[r2SCAN + spin-orbit coupling] WO3 (Pbcm, No. 57), holes: maximum S²σ/τ at 300 K = 17 ×10¹⁰ W/(m K² s), maximum S²σ/τ at 600 K = 46 ×10¹⁰ W/(m K² s), maximum S²σ/τ at 900 K = 70 ×10¹⁰ W/(m K² s)
[HSE06 + spin-orbit coupling] olivine-type Ca2SiS4, holes: maximum S²σ/τ at 300 K = 7.7 ×10¹⁰ W/(m K² s), maximum S²σ/τ at 600 K = 13 ×10¹⁰ W/(m K² s), maximum S²σ/τ at 900 K = 17 ×10¹⁰ W/(m K² s)
[r2SCAN + spin-orbit coupling] chalcopyrite CdGeP2 (I-42d, No. 122), holes: (S²σ/τ)_max at T = 300 K subject to abs(S) ≥ 100 μV/K = 8.9 ×10¹⁰ W/(m K² s)
[HSE06 + spin-orbit coupling] CaAuBi (F-43m), electrons: maximum S²σ/τ at 300 K = 9.8 ×10¹⁰ W/(m K² s), maximum S²σ/τ at 600 K = 29 ×10¹⁰ W/(m K² s), maximum S²σ/τ at 900 K = 52 ×10¹⁰ W/(m K² s)